Compound	Space group	System	Method	Remark	Result
rutile SnO2	-	substitutional Ag on the Sn site (Ag_Sn), in its lowest form at each charge	r2SCAN meta-GGA	not checked against measurements	relaxation volume (charge -1, Fermi level at the valence band top) 4.1 Å³; relaxation volume (charge -1, Fermi level at the conduction band bottom) -4.5 Å³
4H-SiC	P6_3mc	Be interstitial defect (Be_i), in the lowest form on its migration path	r2SCAN meta-GGA	not checked against measurements	relaxation volume (charge +2, Fermi level at the valence band top) 3.2 Å³; relaxation volume (charge +2, Fermi level at the conduction band bottom) 3.9 Å³
NiAl	Pm-3m	substitutional Ti on the Al site (Ti_Al)	r2SCAN meta-GGA	-	relaxation volume (216-site supercell) 3.6 Å³; distance from the defect atom to the nearest Ni atom 2.48 Å; Bader charge of the Ti defect atom 1.41 e
beta-Si3N4	P63/m	Pb on Si's site, in its lowest form at each charge	r2SCAN meta-GGA	not checked against measurements	relaxation volume (charge -2, Fermi level at the valence band top) 12.1 Å³; relaxation volume (charge -2, Fermi level at the conduction band bottom) 7.5 Å³; slope of the formation energy with tensile biaxial strain in the (001) plane (charge -2, Fermi level at the valence band top) -410 meV/%; slope of the formation energy with tensile strain under uniaxial stress along [100] (charge -2, Fermi level at the valence band top, minimum over orientations) -284 meV/%; slope of the formation energy with tensile strain under uniaxial stress along [100] (charge -2, Fermi level at the valence band top, maximum over orientations) 34 meV/%